compound, system, theory, remark, result
bare Cu(111) surface, "reaction NMe2* → MeN=CH2* + H* (ligand's decomposition on a metal; following HNMe2 → NMe2* + H), surface cell area 0.88 nm²", transition-state theory on r²SCAN+rVV10, -, "log10 of the rate coefficient for crossing the barrier, in s⁻¹, at 100 °C 1.7; log10 of the rate coefficient for crossing the barrier, in s⁻¹, at 200 °C 4.2; log10 of the rate coefficient for crossing the barrier, in s⁻¹, at 300 °C 5.9; log10 of the rate coefficient for crossing the barrier, in s⁻¹, at 400 °C 7.0"
alpha-aluminum oxide, "C–Hf complex (C_{Al}–Hf_{Al}), charge +1, spin 1/2, about C3 symmetry, nucleus: Al with 6 O at 1.82 to 2.14 Å, 3.19 Å from the atom with the most spin, mean of 3 alike", HSE06 hybrid DFT, this charge is never the stable one, e²qQ/h of ²⁷Al 5.23 MHz; EFG asymmetry parameter η 0.22; local spin population from Voronoi analysis 0.006 electrons; spin-up minus spin-down s occupation in the atom's PAW sphere 0.001 electrons; net p-electron spin within the atom's projector augmented-wave sphere 0.002 electrons; atomic d spin population ρ_d (PAW sphere) 0.001 electrons
monoclinic hafnia, "Ba–S complex (Ba_{Hf}–S_{O}), charge +1, spin 1/2, on the O site with 3 Hf at a mean 2.08 Å, about C1 symmetry, nucleus: Ba with 7 O at 2.34 to 3.36 Å and 1 S at 2.84 Å, part of the defect, 2.84 Å from the atom with the most spin", r²SCAN on HSE06 geometries, this charge is never the stable one, local spin population from Voronoi analysis 0.024 electrons
amorphous In-Ga-Zn oxide (In:Ga:Zn = 3:1:1), "In atom (bonded to 6 O; 2.91 Å from the defect) (the higher in coupling of 2 such) at interstitial H (charge +1; as a hydroxyl; nearest metals Ga at 2.4 Å, In at 2.6 Å, Ga at 2.6 Å, In at 2.9 Å and In at 2.9 Å)", LAK on r²SCAN geometries, "such values missed their lab check, which had only other elements; a learned potential made the glass", ¹¹⁵In quadrupole coupling C_Q (eQV_zz/h) -187 MHz